DFT results

formula  space group  case  theory  remark  result
cubic silver  Fm-3m, No. 225  free-standing [110] nanowire (d = 0.78 nm), 8 atoms per repeat  r²SCAN  this method missed its lab check on elements' work functions  work function 4.30 eV
MgO  Fm-3m  interstitial H next to interstitial H, charge -1, spin 1/2, about D2h symmetry, nucleus: Mg with 1 H at 2.04 Å and 6 O at 2.04 to 2.19 Å, 2.04 Å from the atom with the most spin, mean of 4 alike  HSE  this charge is never the stable one; the isotropic part lacks core polarization  ²⁵Mg HFC principal component Aii (smallest in magnitude) -1.06 MHz; intermediate-magnitude principal value of the ²⁵Mg hyperfine tensor -1.12 MHz; magnesium-25 hyperfine interaction along the principal axis of strongest coupling -3.62 MHz
amorphous Ta2O5 with 4.7 OH per nm²  -  reaction [C6H6N]* + Ru(tmm)(CO)3 → [C6H6N]Ru(tmm)(CO)2* + CO (Ru(tmm)(CO)3 = tricarbonyl(trimethylenemethane)ruthenium) at a full inhibitor layer of aniline (bound by aniline + OH* → C6H6N* + H2O; 3.9 per nm²), less one molecule per cell,, 1.27 nm² cell  r2SCAN+rVV10  not checked against measurements; one patch of a glass that a learned potential made; the slab has a lower form  ΔE, separated reactants → adsorbed products 1.39 eV; reaction energy from the separated reactants to the separated products 1.53 eV
brookite TiO2(111) (Pbca, free-standing slab, 2 cation layers)  -  indexed on a 9.2 × 5.4 × 5.1 Å cell, bare  r2SCAN+rVV10  not checked against measurements  mean d(M–O_2c) on the lower-E_vac face 1.84 Å; average QTAIM atomic charge of O coordinated to 2 cations at the surface with the lower vacuum level -1.07 e; mean d(M–O_3c) on the lower-E_vac face 1.98 Å; average QTAIM atomic charge of O coordinated to 3 cations at the surface with the lower vacuum level -1.18 e
wurtzite AlN alloyed with B and Lu at 16.7% and 16.7% of the cation sites, respectively  -  stress-free, one quasi-random Al32B8Lu8N48 cell  DFT-LDA  -  clamped static relative permittivity perpendicular to the c axis 10.73; κ33 (static, fixed strain) 12.55
iridium (100) surface, bare before adsorption, with 10.2 × 10¹⁴ H atoms/cm² adsorbed  -  removal of one surface atom as Ir(g), 1.18 nm² cell  rev-vdW-DF2//r2SCAN+rVV10  not checked against measurements; an upper bound  lowest-energy removal cost among the sites examined, any ligands taken off the surface 8.37 eV
β-phase Si3N4 (0001) surface with areal densities of 6.0 NH2/nm² and 6.0 NH/nm²  -  band of the antisymmetric N-H stretch of hydrogen-bonded NH2 bonded to Si (one mode per cell) at the reacting site before the step N-MoF5* + NH3 → N-MoF4(NH2)* + HF (earlier: MoF6 binds at N-H and loses F as HF; one surface proton had also moved), 1.5 nm² cell  GGA-PBEsol  not checked against measurements  integrated IR absorption intensity per cell, polarised along the surface normal 18 km/mol
clean Si0.25Ge0.75(001)-2×1  -  band of the Si-H stretch of SiH3 bonded to Si (the lower in wavenumber of 2 such; one mode per cell) at the reacting site after the step Si2H6(g) → Si2H5* + H* (at the two atoms of one dimer (bare Si and bare Si)), 2.5 nm² cell  GGA-PBEsol  the product may have lower forms  wave number (harmonic) 1743 1/cm
adsorbate-free (111) surface of CoSi2 with Si/Co/Si as its top three atomic layers  -  C atom (bonded to 2 H, O and C) of intact adsorbed EtOH, coverage 0.91 per nm²  PBEsol ΔSCF on r2SCAN+rVV10 geometries  not checked against measurements  core-level C 1s binding-energy shift (relative to C bonded to 2 H, O and C in gaseous EtOH, after adding the adsorbate-free surface's work function) -0.40 eV
niobium–thallium neutral-atom pair in isolation  -  lowest electronic state found  scalar-relativistic r2SCAN  -  highest occupied orbital eigenvalue εH at 0.35 Å -3.14 eV; highest occupied orbital eigenvalue εH at 0.4 Å -2.45 eV; highest occupied orbital eigenvalue εH at 0.45 Å -2.47 eV; highest occupied orbital eigenvalue εH at 0.5 Å -3.64 eV; highest occupied orbital eigenvalue εH at 0.6 Å -3.36 eV; highest occupied orbital eigenvalue εH at 0.7 Å -4.62 eV
Re  P63/mmc  interstitial He at the I2 stacking fault on (0001)  PBEsol on r2SCAN geometries  not checked against measurements  segregation energy at the lowest-energy site in the fault (negative = bound) 0.281 eV; E_seg at the most stable site near the fault, negative for binding 0.002 eV
freestanding (110)-oriented ZrO2 thin film 8 cation layers thick, cut from the ferroelectric orthorhombic Pca2_1 phase  -  polar axis c, bare  HSE06 on r2SCAN+rVV10 geometries  not checked against measurements  surface energy σ (mean of both faces) 1.5 J m-2; relative energy ΔE referenced to monoclinic P21/c bulk 506.2 meV per cation; parent-crystal ΔE vs. bulk monoclinic (P21/c) 62.7 meV per cation; unsigned vacuum potential jump ΔV_vac between opposite faces 0.01 eV
H_i near the a-HfO2/1L-MoS2 interface  -  5.4 Å into the amorphous HfO2 from interface 2, bonded to 1 O at charge +1, bonded to 3 Hf at charge -1  HSE06+D3(BJ)  one site in one model  net magnetic moment (spin only) in charge state -1 0.00 μ_B; H–Hf bond length, the shortest bond of the H atom, in charge state -1 1.932 Å; net atomic charge on the H atom from IAO population analysis, charge state -1 -0.26 e
gaseous C5F12  -  name: perfluoropentane  PBE0-D3(BJ)//ωB97X-D3(BJ)  not checked against measurements  adiabatic EA (large bond elongation in the anion) 0.20 eV; negative-ion vertical detachment energy (ion considerably stretched) 3.26 eV
gaseous SiBr4  -  from the crystal with space group P21/c, 4 formula units per primitive cell  rev-vdW-DF2  -  total dipole moment μ_tot 0.00 D; lowest harmonic frequency 81 1/cm; ⟨Si–Br⟩ 2.211 Å
gaseous PBr  -  -  PBE0-D3(BJ)  -  P-Br internuclear separation (center-ligand) 2.171 Å; IAO atomic charge at the P centre 0.09 e; net Bader charge on the P center 0.39 e
wurtzite AlN containing 8.33 at.% indium relative to total cations  -  (0001) film at 0% biaxial strain, one quasi-random Al44In4N48 cell, uniform polarization reversal through the layered hexagonal structure  r2SCAN+rVV10  not checked against measurements  energy barrier for polarization reversal 473.1 meV per formula unit; energy of the switched state relative to the initial state, with the dopant sites unchanged 0.1 meV per formula unit; spontaneous polarisation along c, taken as half the switched charge 132.5 μC/cm²
aq. HO2⁻ oxidation of Si(SiH3)2(OH)-SiH3 (Si-Si bond, Si cluster model)  -  6 further explicit waters, etchant at 1 mol/L, multistep oxidation  ωB97M-V/C-PCM//B3LYP-D4  this method missed its lab check  free energy of the pre-reaction complex with respect to the isolated reactants at 25 °C -17.3 kJ/mol; activation free energy from the separated reactants to the first transition state (Si–O bond formation) at 25 °C 16.3 kJ/mol; relative Gibbs energy of the intermediate adduct (25 °C, separated reactants taken as zero) -2.3 kJ/mol; G_rel of TS2 (Si–O formation + Si–Si scission + O–O scission + H transfer, 25 °C, zero at isolated reactants) 8.3 kJ/mol; Gibbs energy ΔG of the post-reactive complex relative to the reactants at infinite separation (25 °C) -529.3 kJ/mol
non-crystalline In–Ga–Zn oxide with [In]:[Ga]:[Zn] = 3:2:1  -  Zn atom (bonded to 4 O at 1.92 to 2.13 Å), defect-free, quenched sample 2  LAK on r2SCAN geometries  such values missed their lab check; a learned potential made the glass  zinc-67 quadrupolar coupling C_Q 21.7 MHz
an isolated pair of neutral Co and Sn atoms  -  lowest electronic state found, classical scattering by the repulsive part of the potential, by centre-of-mass energy  scalar-relativistic LDA  not checked against measurements  cross section for momentum transfer at an energy of 100 eV 4.29 Å²; cross section for momentum transfer at an energy of 300 eV 2.73 Å²; cross section for momentum transfer at an energy of 1000 eV 1.47 Å²; cross section for momentum transfer at an energy of 3000 eV 0.786 Å²
α-quartz silica  -  defect pair of an O vacancy and substitutional B on the Si site, charge 0, spin 1/2, about C1 symmetry, nucleus: Si with 3 O at 1.62 to 1.63 Å, with the most spin  DD-PBE0 on HSE06 geometries  the isotropic part lacks core polarization  ²⁹Si isotropic hyperfine coupling constant -1182 MHz; anisotropic ²⁹Si hyperfine constant b (A∥ = a + 2b) -59.5 MHz
gaseous GeMe3(NH2)  -  name: aminotrimethylgermane  ωB97X-D3(BJ)  -  q_Hirshfeld(Ge) 0.44 e; least positive Hirshfeld charge on one methyl ligand -0.10 e; highest Hirshfeld charge on any one methyl ligand -0.09 e; Hirshfeld group charge q(NH2) of the amido ligand -0.16 e
amorphous gallium zinc oxide (Ga:Zn = 5:1 in atomic ratio) with interstitial oxygen  -  at a site where it rests at charge 0 as a peroxide ion, with O bonded to Zn at 2.05 Å, Ga at 2.11 Å, Ga at 2.34 Å, and O bonded to Ga at 1.83 Å  DD-PBE0  a learned potential made the glass; not checked against measurements, and a related check on crystals missed; a single hole may be bound too weakly; one site in one model  effective electron correlation energy (U) -0.61 eV
aqueous oxidation of the Si-H bond of Si-H on the dimer of a nine-atom cage cut from Si(100) and capped with H (a cluster model of silicon) by HO2⁻  -  3 further explicit waters, etchant at 1 mol/L, multistep oxidation  ωB97M-V/SMD//B3LYP-D4  this method missed its lab check; probably too high, as this functional overestimates saddles with a long O-O bond  electronic part (gas phase) of the Gibbs activation barrier at 25 °C -45.0 kJ/mol; continuum solvation contribution to the Gibbs energy of activation at 25 °C 81.1 kJ/mol; ZPE part of the Gibbs barrier (25 °C) -0.6 kJ/mol; finite-temperature enthalpy correction to the Gibbs free energy barrier (without ZPVE) at 25 °C 2.4 kJ/mol; entropic contribution (−TΔS‡) to the Gibbs free energy of activation at 25 °C 50.1 kJ/mol